We ran DFT (PBEsol) on TiSiC2 in #186 (remark: doubtful: it includes the strain energy of another functional's geometry) and found that its ΔEf is -0.1 eV per atom.

We ran PET-OMAD-S+D3(BJ) (machine-learned potential) on Li9BiSb2 in #71 and found that its ΔEf is -0.7 eV per atom.

When ordered Sn0.5Si0.5O2 in #113 is calculated with MACE-MPA-0 (machine-learned potential), the ΔEf is -2.2 eV per atom.

When ordered Cd0.25Hg0.75S in #215 is calculated with DFT (PBEsol), the ΔEf is -0.4 eV per atom.

We ran DFT (r2SCAN) on α-NaS and found that its ΔEf is -1.0 eV per atom. Experiment gives it a formation enthalpy of -94.9 kcal/mol for Na2S2 (298 K).

When TiVSi4 in #38 is calculated with DFT (PBEsol), the ΔEf is -0.5 eV per atom.

When ordered GaP0.25As0.5Sb0.25 in #8 is calculated with PET-OMat-S (machine-learned potential), the ΔEf is -0.3 eV per atom.

We ran DFT (r2SCAN) on BN in Fmm2 (remark: doubtful: it includes the strain energy of another functional's geometry) and found that its ΔEf is -1.4 eV per atom. As measured, BN (hexagonal, P63/mmc) has a formation enthalpy of -254.4 kJ/mol (298 K).

When ordered Mg0.25Cd0.75O in #221 is calculated with DFT (PBE), the ΔEf is -1.4 eV per atom.

We ran DFT (PBEsol) on MoIr in #187 (remark: doubtful: it includes the strain energy of another functional's geometry) and found that its ΔEf is -0.2 eV per atom.

We ran PET-OMat-S (machine-learned potential) on BaMg2Pb2 in #129 and found that its ΔEf is -0.4 eV per atom.

We ran MACE-MPA-0 (machine-learned potential) on TiSb2 in I4/mcm and found that its ΔEf is -0.4 eV per atom.

We ran DFT (LDA) on a sheet of ordered InSe0.5S0.5 in #160 (1 monolayer) (remark: doubtful: it includes the strain energy of another functional's geometry) and found that its ΔEf is -0.5 eV per atom.

When PbGeBr2I2 in #10 is calculated with DFT (LDA) (remark: doubtful: it includes the strain energy of another functional's geometry), the ΔEf is -1.0 eV per atom.

We ran DFT (r2SCAN) on ordered Ge0.375Si0.625 in #8 (remark: doubtful: it includes the strain energy of another functional's geometry) and found that its ΔEf is 0.1 eV per atom.

We ran DFT (PBEsol) on ordered Sn0.5Si0.5 in #160 and found that its ΔEf is 0.2 eV per atom.

When TaNb5N6 in #189 is calculated with DFT (PBE), the ΔEf is -1.1 eV per atom.

We ran DFT (r2SCAN) on Ta4CN in #11 and found that its ΔEf is -0.8 eV per atom.

We ran MACE-MPA-0+D3(BJ) (machine-learned potential) on ordered Ga0.2Al0.8P0.2Sb0.8 in #160 and found that its ΔEf is -0.1 eV per atom.

When DyLaRu6B3C in #187 is calculated with DFT (PBE), the ΔEf is -0.3 eV per atom.

We ran DFT (PBEsol) on A15 Nb3Ir and found that its ΔEf is -0.4 eV per atom.

When PtPdCo2Si2Ge2 in #6 is calculated with LAK (remark: doubtful: it includes the strain energy of another functional's geometry), the ΔEf is -0.2 eV per atom.

We ran DFT (r2SCAN) on Al2InGa9N12 in Cm (remark: doubtful: it includes the strain energy of another functional's geometry) and found that its ΔEf is -0.7 eV per atom.

When CaFCl in #194 is calculated with DFT (r2SCAN) (remark: doubtful: it includes the strain energy of another functional's geometry), the ΔEf is -3.4 eV per atom.